Relaxed structures from a DFT study of TiF3 adsorbed on Si/Ti-terminated Ti5Si3(0001)

They can include metastable forms and reference structures, such as a clean host or a free molecule. Learned potentials proposed many of the starting structures, and made any amorphous part.

A slab (F3Si36Ti55, net moment 1.8 μB), relaxed in rev-vdW-DF2 with the first 48 atoms held:
94
Lattice="12.894 0 0 -6.447 11.1665 0 0 0 22.5" pbc="T T F"
Si 6.447 0.807 6
Si 2.525 1.458 6
Si 10.369 1.458 6
Ti 0 1.858 6
Ti 4.838 2.793 6
Ti 8.056 2.793 6
Si 0 4.529 6
Si 3.922 5.18 6
Si 8.972 5.18 6
Ti 6.447 5.58 6
Ti -1.609 6.515 6
Ti 1.609 6.515 6
Si 6.447 8.251 6
Si -2.525 8.902 6
Si 2.525 8.902 6
Ti 0 9.303 6
Ti -4.838 10.237 6
Ti 4.838 10.237 6
Ti 4.298 0 7.276
Ti 8.596 0 7.276
Ti -2.149 3.722 7.276
Ti 2.149 3.722 7.276
Ti -4.298 7.444 7.276
Ti 4.298 7.444 7.276
Ti 1.609 0.929 8.552
Ti 11.285 0.929 8.552
Ti 6.447 1.864 8.552
Si 3.922 2.264 8.552
Si 8.972 2.264 8.552
Si 0 2.915 8.552
Ti 4.838 4.651 8.552
Ti 8.056 4.651 8.552
Ti 0 5.586 8.552
Si -2.525 5.987 8.552
Si 2.525 5.987 8.552
Si 6.447 6.637 8.552
Ti -1.609 8.373 8.552
Ti 1.609 8.373 8.552
Ti 6.447 9.308 8.552
Si -3.922 9.709 8.552
Si 3.922 9.709 8.552
Si 0 10.36 8.552
Ti 4.298 0 9.829
Ti 8.596 0 9.829
Ti -2.149 3.722 9.829
Ti 2.149 3.722 9.829
Ti -4.298 7.444 9.829
Ti 4.298 7.444 9.829
Ti 0.006 1.799 11.028
Ti 4.885 2.828 11.029
Ti 1.555 6.54 11.028
Si 6.452 0.777 11.083
Si 10.34 1.469 11.084
Ti 8.041 2.805 11.069
Si 8.996 5.201 11.089
Ti 6.45 5.549 11.089
Ti -1.585 6.533 11.089
Si 6.453 8.219 11.089
Si -2.555 8.913 11.089
Si 2.549 8.921 11.084
Ti -0.002 9.284 11.07
Ti 4.855 10.245 11.07
Ti -4.866 10.25 11.089
Si 2.572 1.469 11.173
Si -0.013 4.482 11.173
Si 3.888 5.215 11.173
Ti 8.595 0 12.531
Ti 2.149 3.722 12.463
Ti 10.699 3.732 12.525
Ti 4.329 7.479 12.525
Ti -2.133 11.123 12.525
Ti -4.298 7.444 12.556
Ti 11.303 0.879 13.437
Ti 6.482 1.906 13.435
Ti 1.555 8.382 13.436
Si 4.003 2.269 13.454
Si -0.036 2.843 13.451
Ti 8.058 4.632 13.471
Si 2.48 6.054 13.453
Ti -1.592 8.383 13.47
Ti 6.431 9.318 13.471
Si 8.964 2.265 13.674
Si -2.477 6.008 13.682
Si 6.443 6.586 13.682
Si -3.963 9.738 13.681
Si 3.927 9.716 13.674
Si 0.004 10.352 13.677
Ti 1.695 1.011 13.76
Ti 4.722 4.686 13.76
Ti 0.029 5.47 13.762
Ti 2.15 3.721 15.049
F 1.93 1.846 15.618
F 3.88 4.474 15.617
F 0.633 4.845 15.618

A slab (F3Si36Ti55, net moment 2.2 μB), relaxed in rev-vdW-DF2 with the first 48 atoms held:
94
Lattice="12.894 0 0 -6.447 11.1665 0 0 0 22.5" pbc="T T F"
Si 6.447 0.807 6
Si 2.525 1.458 6
Si 10.369 1.458 6
Ti 0 1.858 6
Ti 4.838 2.793 6
Ti 8.056 2.793 6
Si 0 4.529 6
Si 3.922 5.18 6
Si 8.972 5.18 6
Ti 6.447 5.58 6
Ti -1.609 6.515 6
Ti 1.609 6.515 6
Si 6.447 8.251 6
Si -2.525 8.902 6
Si 2.525 8.902 6
Ti 0 9.303 6
Ti -4.838 10.237 6
Ti 4.838 10.237 6
Ti 4.298 0 7.276
Ti 8.596 0 7.276
Ti -2.149 3.722 7.276
Ti 2.149 3.722 7.276
Ti -4.298 7.444 7.276
Ti 4.298 7.444 7.276
Ti 1.609 0.929 8.552
Ti 11.285 0.929 8.552
Ti 6.447 1.864 8.552
Si 3.922 2.264 8.552
Si 8.972 2.264 8.552
Si 0 2.915 8.552
Ti 4.838 4.651 8.552
Ti 8.056 4.651 8.552
Ti 0 5.586 8.552
Si -2.525 5.987 8.552
Si 2.525 5.987 8.552
Si 6.447 6.637 8.552
Ti -1.609 8.373 8.552
Ti 1.609 8.373 8.552
Ti 6.447 9.308 8.552
Si -3.922 9.709 8.552
Si 3.922 9.709 8.552
Si 0 10.36 8.552
Ti 4.298 0 9.829
Ti 8.596 0 9.829
Ti -2.149 3.722 9.829
Ti 2.149 3.722 9.829
Ti -4.298 7.444 9.829
Ti 4.298 7.444 9.829
Ti 0 1.825 11.038
Ti -4.867 10.255 11.038
Ti 4.867 10.255 11.038
Si 6.447 0.783 11.073
Si 2.553 1.474 11.133
Si 10.34 1.475 11.134
Ti 4.87 2.812 11.072
Ti 8.023 2.812 11.07
Si 0 4.48 11.12
Si 3.9 5.192 11.073
Si 8.992 5.192 11.073
Ti 6.446 5.543 11.071
Ti -1.582 6.531 11.088
Ti 1.582 6.531 11.086
Si 6.447 8.219 11.133
Si -2.568 8.927 11.12
Si 2.567 8.927 11.12
Ti 0 9.271 11.088
Ti 4.335 0.025 12.535
Ti 8.557 0.023 12.535
Ti 2.189 3.741 12.535
Ti 10.705 3.744 12.535
Ti 4.301 7.4 12.535
Ti 8.593 7.399 12.535
Ti 6.447 1.838 13.463
Si -0.001 2.937 13.539
Ti 4.816 4.664 13.463
Ti 8.078 4.663 13.462
Ti 0 5.594 13.479
Ti -1.604 8.37 13.479
Ti 1.603 8.369 13.478
Si -3.904 9.698 13.539
Si 3.903 9.698 13.54
Ti 1.594 0.92 13.595
Ti 11.3 0.92 13.594
Ti 6.447 9.325 13.595
Si 3.973 2.294 13.668
Si 8.921 2.293 13.664
Si -2.485 6.01 13.711
Si 2.486 6.009 13.708
Si 6.447 6.578 13.667
Si -0.001 10.313 13.711
Ti 6.446 11.165 15.63
F 1.623 0.937 15.711
F 11.27 0.937 15.711
F 6.447 9.29 15.712
